DFT results

Task: estimate the r2SCAN result for PdGeSe (P2_1/c).
Answer: nearest-neighbour Ge–Se distance 2.46 Å and nearest-neighbour Pd–Ge distance 2.46 Å

Q: What does r2SCAN give for Sc3MgC (Pmmm)?
A: The nearest-neighbour Sc–C distance is 2.27 Å and the minimum Mg–Mg interatomic distance is 3.31 Å.

Task: estimate the r2SCAN+rVV10 result for NaAgThBr6 (P4_2nm).
Answer: nearest-neighbour Th–Br distance 2.84 Å, nearest-neighbour Ag–Br distance 2.85 Å and nearest-neighbour Na–Br distance 2.88 Å

Task: estimate the r2SCAN result for Ag3Zn5 (Cmmm).
Answer: minimum Zn–Zn interatomic distance 2.63 Å and nearest-neighbour Ag–Zn distance 2.70 Å

Task: estimate the r2SCAN result for Sm2Mn3Sb4S12 (P-1).
Answer: nearest-neighbour Mn–S distance 2.43 Å, nearest-neighbour Sb–S distance 2.47 Å and nearest-neighbour Sm–S distance 2.87 Å

Q: What does r2SCAN+U+rVV10 give for K3Tl3VBr8 (R-3m)?
A: The nearest-neighbour V–Br distance is 2.70 Å, the nearest-neighbour K–Br distance is 3.21 Å and the nearest-neighbour Tl–Br distance is 3.28 Å.

Q: What does r2SCAN give for Li2CuPdF6 (P1)?
A: The nearest-neighbour Li–F distance is 1.86 Å, the nearest-neighbour Cu–F distance is 1.91 Å and the nearest-neighbour Pd–F distance is 2.16 Å.

Task: estimate the r2SCAN+rVV10 result for K2PtTeSe (Imm2).
Answer: nearest-neighbour Pt–Se distance 2.52 Å, nearest-neighbour Pt–Te distance 2.62 Å and nearest-neighbour K–Te distance 3.37 Å

Task: estimate the r2SCAN result for Rb2(O2)F2 (P2_1/c).
Answer: minimum O–O interatomic distance 1.20 Å and nearest-neighbour Rb–F distance 2.76 Å

Task: estimate the r2SCAN+rVV10 result for C8H6BrNS2 (P2_1).
Answer: nearest-neighbour C–H distance 1.08 Å, nearest-neighbour C–N distance 1.30 Å, minimum C–C interatomic distance 1.39 Å, nearest-neighbour C–S distance 1.73 Å and nearest-neighbour C–Br distance 1.90 Å

Task: estimate the r2SCAN result for SrY3Ru (P6_3/mmc).
Answer: nearest-neighbour Y–Ru distance 2.73 Å and nearest-neighbour Sr–Y distance 3.86 Å

Q: What does r2SCAN give for Ru4Al3Si (P4/mmm)?
A: The nearest-neighbour Ru–Si distance is 2.51 Å and the nearest-neighbour Ru–Al distance is 2.56 Å.

Q: What does r2SCAN give for Cu3Ag2 (P4/nmm)?
A: The minimum Cu–Cu interatomic distance is 2.46 Å, the nearest-neighbour Cu–Ag distance is 2.69 Å and the minimum Ag–Ag interatomic distance is 2.86 Å.

Q: What does r2SCAN+rVV10 give for C2H10As2N2O4 (C2/c)?
A: The nearest-neighbour H–N distance is 1.04 Å, the nearest-neighbour C–H distance is 1.09 Å, the nearest-neighbour H–O distance is 1.64 Å and the nearest-neighbour As–O distance is 1.72 Å.

Task: estimate the r2SCAN result for CaCeN2 (I4_1/amd).
Answer: nearest-neighbour Ce–N distance 2.33 Å and nearest-neighbour Ca–N distance 2.49 Å

Task: estimate the r2SCAN+rVV10 result for ordered SbSeBr0.5Cl0.5 (P3m1).
Answer: nearest-neighbour Sb–Se distance 2.77 Å, nearest-neighbour Sb–Cl distance 2.88 Å and nearest-neighbour Sb–Br distance 3.01 Å

Task: estimate the r2SCAN+rVV10 result for GaCr2Te4 (Fd-3m).
Answer: nearest-neighbour Ga–Te distance 2.68 Å and nearest-neighbour Cr–Te distance 2.76 Å

Q: What does r2SCAN give for Fe3Ni3B2 (P2_1)?
A: The nearest-neighbour Ni–B distance is 1.99 Å and the nearest-neighbour Fe–B distance is 2.06 Å.

Task: estimate the r2SCAN result for Ba5MgIn4 (P4/mmm).
Answer: nearest-neighbour Ba–In distance 3.66 Å and nearest-neighbour Ba–Mg distance 3.83 Å

Q: What does r2SCAN give for TaNbWMn (F-43m)?
A: The nearest-neighbour Nb–W distance is 2.73 Å and the nearest-neighbour Ta–Mn distance is 2.73 Å.

Task: estimate the r2SCAN result for Ag8ZnGa6 (R-3).
Answer: minimum Ga–Ga interatomic distance 2.59 Å, nearest-neighbour Ag–Ga distance 2.61 Å and nearest-neighbour Ag–Zn distance 2.77 Å

Task: estimate the r2SCAN result for PbPdIrO6 (P-31c).
Answer: nearest-neighbour Ir–O distance 1.94 Å, nearest-neighbour Pd–O distance 2.00 Å and nearest-neighbour Pb–O distance 2.45 Å

Q: What does r2SCAN give for ZrNb2Al5 (I4/mmm)?
A: The nearest-neighbour Nb–Al distance is 2.82 Å and the nearest-neighbour Zr–Al distance is 2.85 Å.

Task: estimate the r2SCAN+rVV10 result for K6ZnBi5 (Pmmn).
Answer: nearest-neighbour Zn–Bi distance 2.65 Å, minimum Bi–Bi interatomic distance 2.97 Å and nearest-neighbour K–Bi distance 3.56 Å

Task: estimate the r2SCAN result for SrAu3Sn (I4mm).
Answer: nearest-neighbour Au–Sn distance 2.64 Å and nearest-neighbour Sr–Au distance 3.45 Å

Q: What does r2SCAN+rVV10 give for AgTaTe4 (P-1)?
A: The nearest-neighbour Ag–Te distance is 2.76 Å and the nearest-neighbour Ta–Te distance is 2.85 Å.

Q: What does r2SCAN give for LaSc2Pd4Zn (R-3m)?
A: The nearest-neighbour Pd–Zn distance is 2.62 Å, the nearest-neighbour Sc–Pd distance is 2.70 Å and the nearest-neighbour La–Pd distance is 3.18 Å.

Task: estimate the r2SCAN result for Sr2NiCu3Si2 (P3m1).
Answer: nearest-neighbour Ni–Si distance 2.37 Å, nearest-neighbour Cu–Si distance 2.39 Å, nearest-neighbour Sr–Ni distance 2.95 Å and nearest-neighbour Sr–Cu distance 3.00 Å

Task: estimate the r2SCAN result for BaSn2 (P6_3/mmc).
Answer: minimum Sn–Sn interatomic distance 2.94 Å and nearest-neighbour Ba–Sn distance 3.51 Å

Q: What does r2SCAN+rVV10 give for CsPdNpTe3 (P2_1/m)?
A: The nearest-neighbour Pd–Te distance is 2.64 Å, the nearest-neighbour Np–Te distance is 3.05 Å and the nearest-neighbour Cs–Te distance is 3.80 Å.

Task: estimate the r2SCAN+U+rVV10 result for ordered Rb0.5Na0.5NiCl4 (R-3).
Answer: nearest-neighbour Ni–Cl distance 2.15 Å, nearest-neighbour Na–Cl distance 2.78 Å and nearest-neighbour Rb–Cl distance 3.50 Å

Q: What does r2SCAN+rVV10 give for ScTe2 (C2/m)?
A: The minimum Te–Te interatomic distance is 2.80 Å and the nearest-neighbour Sc–Te distance is 2.98 Å.